{"compound": "orthorhombic MoLaB4 (131)", "space_group": "#65", "method": "r²SCAN+rVV10", "work function [eV]": 3.56}
{"compound": "Cu2HgAl2Te5", "space_group": "C222", "method": "r²SCAN+rVV10", "volume [Å³/atom]": 28.4}
{"compound": "trigonal Cs5H4", "space_group": "#164", "system": "scheme: MBD-FI, parts: layers", "method": "HSE06+TS (on r²SCAN+rVV10's structures)", "remark": "unreliable with an alkali metal", "exfoliation energy in HSE06+TS [meV/Å²]": 91.4}
{"compound": "hexagonal AuLaSb (11-24)", "space_group": "#194", "method": "DFT-r2SCAN", "surface energy [J/m2]": 0.90}
{"compound": "tetragonal BaNa2GeTe4", "space_group": "#121", "method": "r²SCAN+rVV10", "density [g/cm³]": 4.56, "energy above competing phases [meV/atom]": 28, "cohesive energy [eV/atom]": 3.31}
{"compound": "orthorhombic ReW2Si6", "space_group": "#69", "method": "DFT-r2SCAN", "net magnetic moment [μB/atom]": 0.00}
{"compound": "Sc9Co4Ga2Si", "space_group": "P4/mmm", "method": "DFT-r2SCAN", "volume [Å³/atom]": 17.8}
{"compound": "triclinic N2O5S2F4", "space_group": "#1", "method": "r²SCAN+rVV10", "net magnetic moment [μB/atom]": 0.00}
{"compound": "tetragonal calcium titanate perovskite", "method": "r²SCANh", "net magnetic moment [μB/atom]": 0.00}
{"compound": "monoclinic BaSrTe2O6", "space_group": "#4", "method": "r²SCAN+rVV10", "volume [Å³/atom]": 17.9}
{"compound": "ThCr2Si2-type Ir2GdSi2", "method": "DFT-r2SCAN", "formation energy [eV/atom]": -1.15}
{"compound": "double perovskite CaBa2TeO6", "system": "neutral vacancy on the O sublattice (VO)", "method": "DFT-r2SCAN", "change of the net moment by a vacancy [μB]": 0.00}
{"compound": "Ag8GeS6", "space_group": "Pna21", "system": "interstitial H", "method": "the study of a defect (r²SCAN, against HSE06's band edges)", "defect's formation energy in mid-gap, under the growth that favours it [eV]": 0.84}
{"compound": "GeTe3", "space_group": "Pmm2", "system": "(110) surface", "method": "r²SCAN+rVV10", "surface energy [J/m2]": 0.33}
{"compound": "monoclinic VNi4Mg13O18", "space_group": "#5", "method": "r²SCAN+U", "formation energy [eV/atom]": -2.60}
{"compound": "triclinic Zn7Cu16PbGe7SiS32", "space_group": "#1", "method": "r²SCANh", "density [g/cm³]": 4.45, "energy above competing phases [meV/atom]": 43}
{"compound": "rhombohedral zinc uranate", "space_group": "#166", "method": "DFT-PBEsol", "calculated least direct gap [eV]": 2.18}
{"compound": "Ra2Ba2O(O2)3", "space_group": "P4/nmm", "method": "r²SCAN+rVV10", "calculated band gap [eV]": 2.12}
{"compound": "orthorhombic AgTi2C", "space_group": "#63", "method": "DFT-r2SCAN", "formation energy [eV/atom]": -0.54}
{"compound": "K16Zn8OTe15", "space_group": "Pmn21", "method": "r²SCAN+rVV10", "formation energy [eV/atom]": -1.05}
{"compound": "hexagonal Mg2Ca3Te5", "space_group": "#194", "method": "a fit to the RPA's screening (on r²SCAN's bands)", "inverse range of the screening [Å⁻¹]": 1.18}
{"compound": "monoclinic V4ThDy3O12", "space_group": "#11", "method": "DFT-r2SCAN", "volume [Å³/atom]": 11.5}
{"compound": "triclinic Hf8Ba16S35", "space_group": "#1", "method": "r²SCAN+rVV10", "formation energy [eV/atom]": -2.13}
{"compound": "Pd5Hg2Ge", "space_group": "P4/mmm", "method": "DFT-PBEsol", "net magnetic moment [μB/atom]": 0.00}
{"compound": "triclinic GaIn6GdSe20", "space_group": "#1", "method": "r²SCAN+rVV10", "formation energy [eV/atom]": -0.55}
{"compound": "monoclinic RuCrLa2O6", "space_group": "#14", "system": "neutral vacancy on the O sublattice (VO)", "method": "DFT-r2SCAN", "change of the net moment by a vacancy [μB]": 0.00}
{"compound": "tetragonal Co20Mn18ZrTh", "space_group": "#87", "method": "DFT-r2SCAN", "shear modulus [GPa]": 106, "Young's modulus [GPa]": 268}
{"compound": "monoclinic CdHgAgTe3 (001)", "space_group": "#12", "method": "r²SCAN+rVV10", "surface energy [J/m2]": 0.25}
{"compound": "TiTaN2", "space_group": "P-6m2", "system": "(20-23) surface", "method": "DFT-r2SCAN", "surface energy [J/m2]": 2.73}
{"compound": "As2Se2S", "space_group": "C2/m", "method": "r²SCAN+rVV10", "formation energy [eV/atom]": -0.12}
{"compound": "cubic Cr3SrO4", "space_group": "#223", "method": "DFT-r2SCAN", "bulk modulus [GPa]": 157}
{"compound": "tetragonal AlCuSiSe4", "space_group": "#82", "method": "derived from HSE06, and from the study of doping limits (r²SCAN, against HSE06's band edges)", "span between the two doping limits [eV]": 1.25}